{"compound": "BMo2Si", "space_group": "P63/mmc", "method": "DFT (r2SCAN)", "phonon-limited basal-plane resistivity at room temperature [μΩ·cm]": 30.23, "phonon contribution to the c-axis resistivity at room temperature [μΩ·cm]": 26.00, "electron-phonon interaction constant lambda": 0.590, "electron MFP at room temperature [nm]": 4.765}
{"compound": "C3Ti2V", "space_group": "P-3m1", "method": "DFT (r2SCAN)", "phonon-limited basal-plane resistivity at room temperature [μΩ·cm]": 36.47, "phonon contribution to the c-axis resistivity at room temperature [μΩ·cm]": 29.77, "electron-phonon interaction constant lambda": 0.528, "electron MFP at room temperature [nm]": 4.177}
{"compound": "GaMgNiSr", "space_group": "R3m", "method": "DFT (r2SCAN)", "phonon-limited basal-plane resistivity at room temperature [μΩ·cm]": 14.33, "phonon contribution to the c-axis resistivity at room temperature [μΩ·cm]": 87.72, "electron-phonon interaction constant lambda": 0.337, "electron MFP at room temperature [nm]": 8.184}
{"compound": "V3WZr2", "space_group": "R-3m", "system": "on the lattice of Zr2WMo3", "method": "DFT-PBEsol", "remark": "doubtful", "phonon-limited basal-plane resistivity at room temperature [μΩ·cm]": 104.5, "phonon contribution to the c-axis resistivity at room temperature [μΩ·cm]": 73.91, "electron-phonon interaction constant lambda": 0.970, "electron MFP at room temperature [nm]": 1.044}